Computed values

We ran DLPNO-CCSD(T)/CBS//B3LYP-D4 plus ωB97M-V/SMD solvation on the aqueous cleavage of the Si-Si bond of SiF3-SiH3 (a cluster model of silicon) by acid hydrolysis with H3O⁺ (3 further explicit waters, etchant at 1 mol/L, associative path) (remark: this method missed its lab check; the change with temperature is unreliable; probably too high, as the hydronium must stay beside the bond) and found that its log10 of the per-bond transition state theory rate in s⁻¹ at 80 °C in 1 M etchant is -16.2 and its log10 of the per-bond transition state theory rate in s⁻¹ at 160 °C in 1 M etchant is -12.8. When the aqueous cleavage of the Ga-O bond of Ga(OH)2(H2O)-OSn(OH)3 (a cluster model of an oxide of In, Ga, Zn or Sn, such as IGZO or ITO) by acid hydrolysis with H3O⁺ (1 M etchant, +3 explicit H2O, hydrolytic cleavage) is calculated with PBE0-D3(BJ)/SMD//B3LYP-D4 (remark: this method missed its lab check; the change with temperature is unreliable; a structure keeps a stray imaginary mode; the metal has fewer neighbors than in many solids, so may react far more easily than its film; the metal may hold too few waters; ωB97M-V's barriers on metals are below measured ones; forms with a further bridge, which can be much lower, were left out), the log10 of the per-bond transition state theory rate in s⁻¹ at 80 °C in 1 M etchant is 5.5 and the log10 of the per-bond transition state theory rate in s⁻¹ at 160 °C in 1 M etchant is 6.9. We ran ωB97M-V/SMD//B3LYP-D4 on In-P bond breaking by HF(aq) in InP modeled as an In(OH)2(H2O)-PH2 cluster (etchant at 1 mol/L, no additional explicit waters, path with prior binding of the new group to the metal) (remark: this method missed its lab check; the change with temperature is unreliable; the metal has fewer neighbors than in many solids, so may react far more easily than its film; the metal may hold too few waters; ωB97M-V's barriers on metals are below measured ones) and found that its log10 of the per-bond transition state theory rate in s⁻¹ at 80 °C in 1 M etchant is -3.7. When the oxidation of the Ga–P bond in the GaP cluster model Ga(OH)2(H2O)-PH2 by H2O2 in aqueous solution (oxidation via a stepwise pathway, no additional explicit solvent water, etchant at 1 M) is calculated with r²SCAN-D4/SMD//B3LYP-D4 (remark: this method missed its lab check; the change with temperature is unreliable; B3LYP-D4 and ωB97M-V disagree, so the saddle may be misplaced; the metal has fewer neighbors than in many solids, so may react far more easily than its film; the metal may hold too few waters; ωB97M-V's barriers on metals are below measured ones), the log10 of the per-bond transition state theory rate in s⁻¹ at 80 °C in 1 M etchant is 1.8. We ran r²SCAN-D4/SMD//B3LYP-D4 on Sc-N bond breaking by HF(aq) in ScN modeled as a Sc(OH)F(H2O)-NHSc(OH)2(H2O) cluster (with 3 extra explicit water molecules and 1 M etchant, route where the new group first attaches to the metal) (remark: this method missed its lab check; the change with temperature is unreliable; the metal has fewer neighbors than in many solids, so may react far more easily than its film; the metal may hold too few waters; ωB97M-V's barriers on metals are below measured ones; forms with a further bridge, which can be much lower, were left out) and found that its log10 of the per-bond transition state theory rate in s⁻¹ at 80 °C in 1 M etchant is 7.1. We ran LC-ωPBE-D3(BJ)/SMD//B3LYP-D4 on the aqueous cleavage of the B-O bond of B(OH)2-OSi(OH)3 (a cluster model of borosilicate glass) by OH⁻ (1 further explicit water, etchant at 1 mol/L, associative path) (remark: this method missed its lab check; the change with temperature is unreliable; with so few waters the barrier may be far off) and found that its log10 of the per-bond transition state theory rate in s⁻¹ at 80 °C in 1 M etchant is 4.9. When the aqueous cleavage of the In-As bond of In(OH)2(H2O)-AsH2 (a cluster model of InAs) by water (6 further explicit waters, in pure water, hydrolysis) is calculated with PBE0-D3(BJ)/SMD//B3LYP-D4 (remark: this method missed its lab check; the change with temperature is unreliable; the metal has fewer neighbors than in many solids, so may react far more easily than its film; the metal may hold too few waters; ωB97M-V's barriers on metals are below measured ones), the log10 of the Eyring rate constant per bond (s⁻¹) in pure water at 80 °C is -0.2 and the log10 of the Eyring rate constant per bond (s⁻¹) in pure water at 160 °C is 1.4. When the aqueous cleavage of the Si-N bond of SiF2-NH in the ring SiF2NH(SiH2NH) (a cluster model of silicon nitride) by F⁻ (3 further explicit waters, etchant at 1 mol/L, associative path) is calculated with LC-ωPBE-D3(BJ)/SMD//B3LYP-D4 (remark: this method missed its lab check; the change with temperature is unreliable; ωB97M-V's Si-N barriers are far below those from measured etch rates), the log10 of the per-bond transition state theory rate in s⁻¹ at 80 °C in 1 M etchant is 6.0. We ran ωB97M-V/C-PCM//B3LYP-D4 on the aqueous cleavage of the Si-Si bond of Si(SiH3)2F-SiH3 (a cluster model of silicon) by water (helped by H3PO4) (3 further explicit waters, etchant at 1 mol/L, associative path) (remark: this method missed its lab check; the change with temperature is unreliable) and found that its log10 of the per-bond transition state theory rate in s⁻¹ at 80 °C in 1 M etchant is -6.0 and its log10 of the per-bond transition state theory rate in s⁻¹ at 160 °C in 1 M etchant is -4.4. When the hydrolysis of the Si–F bond of Si(OH)3-F in water (no further explicit waters, etchant at 1 mol/L, associative path) is calculated with ωB97M-V/C-PCM//B3LYP-D4 (remark: this method missed its lab check; the change with temperature is unreliable), the log10 of the Eyring rate constant per bond (s⁻¹) in pure water at 80 °C is -7.6 and the log10 of the Eyring rate constant per bond (s⁻¹) in pure water at 160 °C is -4.8. We ran PBE0-D3(BJ)/SMD//B3LYP-D4 on the oxidation of the Zn–Se bond in the ZnSe cluster model Zn(OH)(H2O)2-SeH by Br2 in aqueous solution (with 3 extra water molecules treated explicitly, 1 mol L⁻¹ etchant, oxidation via a multistep mechanism) (remark: this method missed its lab check; the change with temperature is unreliable; the metal has fewer neighbors than in many solids, so may react far more easily than its film; the metal may hold too few waters; ωB97M-V's barriers on metals are below measured ones) and found that its log10 of the per-bond transition state theory rate in s⁻¹ at 80 °C in 1 M etchant is 9.8. We ran LC-ωPBE-D3(BJ)/SMD//B3LYP-D4 on the aqueous cleavage of the Ge-H bond of GeH(SiH3)2-H (a cluster model of SiGe) by water (helped by H3PO4) (3 further explicit waters, etchant at 1 mol/L, direct path with no adduct) (remark: this method missed its lab check; the change with temperature is unreliable; ωB97M-V's barriers for Ge and SiGe are far above those from measured etch rates) and found that its log10 of the per-bond transition state theory rate in s⁻¹ at 80 °C in 1 M etchant is -11.1 and its log10 of the per-bond transition state theory rate in s⁻¹ at 160 °C in 1 M etchant is -8.4. When the aqueous cleavage of the Mo-O bond of MoO2(OH)-OMoO2OH (a cluster model of MoO3) by H3PO4 (4 further explicit waters, etchant at 1 mol/L, a path on which the metal first binds the new group) is calculated with LC-ωPBE-D3(BJ)/SMD//B3LYP-D4 (remark: this method missed its lab check; the change with temperature is unreliable; the metal has fewer neighbors than in many solids, so may react far more easily than its film; the metal may hold too few waters; ωB97M-V's barriers on metals are below measured ones; forms with a further bridge, which can be much lower, were left out), the log10 of the per-bond transition state theory rate in s⁻¹ at 80 °C in 1 M etchant is 6.4 and the log10 of the per-bond transition state theory rate in s⁻¹ at 160 °C in 1 M etchant is 7.0. We ran ωB97M-V/C-PCM//B3LYP-D4 on the aqueous cleavage of the Si-F bond of Si(OH)3-F by OH⁻ (6 further explicit waters, etchant at 1 mol/L, associative path) (remark: this method missed its lab check; the change with temperature is unreliable) and found that its log10 of the per-bond transition state theory rate in s⁻¹ at 80 °C in 1 M etchant is 4.7. When W-O bond breaking by HF(aq) in WO3 modeled as a WO2(OH)-OWO2OH cluster (etchant at 1 mol/L, no additional explicit waters, path with prior binding of the new group to the metal) is calculated with ωB97M-V/C-PCM//B3LYP-D4 (remark: this method missed its lab check; the change with temperature is unreliable; the metal has fewer neighbors than in many solids, so may react far more easily than its film; the metal may hold too few waters; ωB97M-V's barriers on metals are below measured ones; forms with a further bridge, which can be much lower, were left out), the log10 of the per-bond transition state theory rate in s⁻¹ at 80 °C in 1 M etchant is 5.2. When the Si-H cleavage reaction between the F⁻ anion and silicon in aqueous media (cluster model: Si(SiH3)3-H) (no further explicit waters, etchant at 1 mol/L, associative path) is calculated with PBE0-D3(BJ)/SMD//B3LYP-D4 (remark: this method missed its lab check; the change with temperature is unreliable; rough, as its top isn't a saddle; with so few waters the barrier may be far off), the log10 of the per-bond transition state theory rate in s⁻¹ at 80 °C in 1 M etchant is -2.3. When the aqueous cleavage of the W-O bond of WO2(OH)-OWO2OH (a cluster model of WO3) by acid hydrolysis with H3O⁺ (1 further explicit water, etchant at 1 mol/L, hydrolysis) is calculated with LC-ωPBE-D3(BJ)/SMD//B3LYP-D4 (remark: this method missed its lab check; the change with temperature is unreliable; rough, as its top isn't a saddle; the metal has fewer neighbors than in many solids, so may react far more easily than its film; the metal may hold too few waters; with so few waters the barrier may be far off; ωB97M-V's barriers on metals are below measured ones; forms with a further bridge, which can be much lower, were left out), the log10 of the per-bond transition state theory rate in s⁻¹ at 80 °C in 1 M etchant is 4.5 and the log10 of the per-bond transition state theory rate in s⁻¹ at 160 °C in 1 M etchant is 4.4. When the aqueous cleavage of the Ge-Ge bond of GeH-Ge at a corner of a ten-atom cage cut from germanium and capped with H, as on a (111) face (a cluster model of germanium) by water (3 further explicit waters, in pure water, direct path with no adduct) is calculated with r²SCAN-D4/SMD//B3LYP-D4 (remark: this method missed its lab check; the change with temperature is unreliable; rough, as its top isn't a saddle; ωB97M-V's barriers for Ge and SiGe are far above those from measured etch rates), the log10 of the Eyring rate constant per bond (s⁻¹) in pure water at 80 °C is -12.7 and the log10 of the Eyring rate constant per bond (s⁻¹) in pure water at 160 °C is -9.5. When the silicon nitride wet-etch step in which H2O cleaves the Si-N bond of the model cluster Si(NH2)2(OH)-NHSiH3 in aqueous solution (neat H₂O, associative path, 2 added explicit H₂O) is calculated with PBE0-D3(BJ)/SMD//B3LYP-D4 (remark: this method missed its lab check; the change with temperature is unreliable; ωB97M-V's Si-N barriers are far below those from measured etch rates), the log10 of the Eyring rate constant per bond (s⁻¹) in pure water at 80 °C is 3.2 and the log10 of the Eyring rate constant per bond (s⁻¹) in pure water at 160 °C is 3.3. When the wet-etch reaction in which aqueous F⁻ breaks the Si-Si bond of silicon modeled as a Si(OH)3-SiH2F cluster (associative attack at 1 molar etchant, with 3 more water molecules included explicitly) is calculated with LC-ωPBE-D3(BJ)/SMD//B3LYP-D4 (remark: this method missed its lab check; the change with temperature is unreliable), the log10 of the per-bond transition state theory rate in s⁻¹ at 80 °C in 1 M etchant is 0.9. When the aqueous cleavage of the Cd-Te bond of Cd(OH)(H2O)2-TeH (a cluster model of CdTe) by H3PO4 (3 further explicit waters, etchant at 1 mol/L, a path on which the metal first binds the new group) is calculated with r²SCAN-D4/SMD//B3LYP-D4 (remark: this method missed its lab check; the change with temperature is unreliable; the metal has fewer neighbors than in many solids, so may react far more easily than its film; the metal may hold too few waters; ωB97M-V's barriers on metals are below measured ones), the log10 of the per-bond transition state theory rate in s⁻¹ at 80 °C in 1 M etchant is 4.3 and the log10 of the per-bond transition state theory rate in s⁻¹ at 160 °C in 1 M etchant is 6.3. When Ge-Si bond breaking by HF(aq) in SiGe modeled as a Ge(SiH3)(OH)2-SiH3 cluster (no further explicit solvent waters, etchant at 1 M, direct pathway, no adduct) is calculated with ωB97M-V/C-PCM//B3LYP-D4 (remark: this method missed its lab check; the change with temperature is unreliable; ωB97M-V's barriers for Ge and SiGe are far above those from measured etch rates), the log10 of the per-bond transition state theory rate in s⁻¹ at 80 °C in 1 M etchant is -14.1. When F⁻-mediated splitting of YCl2(H2O)-OY(OH)2(H2O) (Y2O3 model cluster) at its Y–O bond under aqueous conditions (with 3 extra explicit water molecules and 1 M etchant, route where the new group first attaches to the metal) is calculated with PBE0-D3(BJ)/SMD//B3LYP-D4 (remark: this method missed its lab check; the change with temperature is unreliable; the metal has fewer neighbors than in many solids, so may react far more easily than its film; the metal may hold too few waters; ωB97M-V's barriers on metals are below measured ones; forms with a further bridge, which can be much lower, were left out), the log10 of the per-bond transition state theory rate in s⁻¹ at 80 °C in 1 M etchant is 5.6. When aqueous cleavage of the Si-O bond in SiF3-OH by H2O with help from H3PO4 (associative attack at 1 molar etchant, with 3 more water molecules included explicitly) is calculated with ωB97M-V/C-PCM//B3LYP-D4 (remark: this method missed its lab check; the change with temperature is unreliable), the log10 of the per-bond transition state theory rate in s⁻¹ at 80 °C in 1 M etchant is 3.8 and the log10 of the per-bond transition state theory rate in s⁻¹ at 160 °C in 1 M etchant is 3.5. We ran LC-ωPBE-D3(BJ)/SMD//B3LYP-D4 on the aqueous cleavage of the Ge-Ge bond of Ge(OH)-Ge at a corner of a ten-atom cage cut from germanium and capped with H, as on a (111) face (a cluster model of germanium) by water (neat H₂O, associative path, 3 added explicit H₂O) (remark: this method missed its lab check; the change with temperature is unreliable; ωB97M-V's barriers for Ge and SiGe are far above those from measured etch rates) and found that its log10 of the Eyring rate constant per bond (s⁻¹) in pure water at 80 °C is -12.0 and its log10 of the Eyring rate constant per bond (s⁻¹) in pure water at 160 °C is -9.0. When Si-O bond breaking by H3PO4(aq) in SiO2 modeled as a Si(OH)3-OSiH3 cluster (associative attack at 1 molar etchant, with 6 more water molecules included explicitly) is calculated with LC-ωPBE-D3(BJ)/SMD//B3LYP-D4 (remark: this method missed its lab check; the change with temperature is unreliable), the log10 of the per-bond transition state theory rate in s⁻¹ at 80 °C in 1 M etchant is 0.8 and the log10 of the per-bond transition state theory rate in s⁻¹ at 160 °C in 1 M etchant is 1.2. We ran LC-ωPBE-D3(BJ)/SMD//B3LYP-D4 on aqueous HF2⁻ attack on the Si-H bond of Si(SiH3)2(OH)-H, a cluster model of silicon, in the presence of NH4⁺ (associative mechanism, 3 additional explicit waters, preformed etchant complex at 1 mol/L) (remark: this method missed its lab check; the change with temperature is unreliable) and found that its log10 of the Eyring rate constant per bond (s⁻¹) at 80 °C and 1 M preassociated etchant is 0.2. We ran LC-ωPBE-D3(BJ)/SMD//B3LYP-D4 on H3O⁺-assisted scission of the Hf–O bond of Hf(OH)3–OAl(OH)2(H2O), a cluster model of doped or mixed HfO2, by HF in aqueous solution (explicit solvation by 3 extra waters, 1 molar etchant in preassociated form, bond from metal to entering group formed first) (remark: this method missed its lab check; the change with temperature is unreliable; the metal has fewer neighbors than in many solids, so may react far more easily than its film; the metal may hold too few waters; ωB97M-V's barriers on metals are below measured ones; forms with a further bridge, which can be much lower, were left out) and found that its log10 of the Eyring rate constant per bond (s⁻¹) at 80 °C and 1 M preassociated etchant is 5.0. When the Si(NH2)2-NH Si-N bond of the silicon nitride model ring Si(NH2)2NH(SiH2NH)3 broken by HF with H3O⁺ in water (associative mechanism, 3 additional explicit waters, preformed etchant complex at 1 mol/L) is calculated with LC-ωPBE-D3(BJ)/SMD//B3LYP-D4 (remark: this method missed its lab check; the change with temperature is unreliable; another path, with a much lower barrier, may be taken instead; ωB97M-V's Si-N barriers are far below those from measured etch rates), the log10 of the Eyring rate constant per bond (s⁻¹) at 80 °C and 1 M preassociated etchant is 5.3. When the aqueous cleavage of the Ge-H bond of GeH2(SiH3)-H (a cluster model of SiGe) by F⁻ (3 further explicit waters, etchant at 1 mol/L, direct path with no adduct) is calculated with ωB97M-V/C-PCM//B3LYP-D4 (remark: this method missed its lab check; ωB97M-V's barriers for Ge and SiGe are far above those from measured etch rates), the log10 of the per-bond transition state theory rate in s⁻¹ at 25 °C in 1 M etchant is -16.3. We ran PBE0-D3(BJ)/SMD//B3LYP-D4 on the aqueous cleavage of the Ge-Ge bond of Ge(OH)-Ge at a corner of a ten-atom cage cut from germanium and capped with H, as on a (111) face (a cluster model of germanium) by HF (3 further explicit waters, etchant at 1 mol/L, associative path) (remark: this method missed its lab check; the change with temperature is unreliable; rough, as its top isn't a saddle; ωB97M-V's barriers for Ge and SiGe are far above those from measured etch rates) and found that its log10 of the per-bond transition state theory rate in s⁻¹ at 80 °C in 1 M etchant is -8.7. We ran PBE0-D3(BJ)/SMD//B3LYP-D4 on Si–Si bond oxidation by H2O2 in water (Si(OH)3-Si(SiH3)2GeH3 cluster model of SiGe) (with 3 extra water molecules treated explicitly, 1 mol L⁻¹ etchant, oxidation via a multistep mechanism) (remark: this method missed its lab check; the change with temperature is unreliable) and found that its log10 of the per-bond transition state theory rate in s⁻¹ at 80 °C in 1 M etchant is -1.7.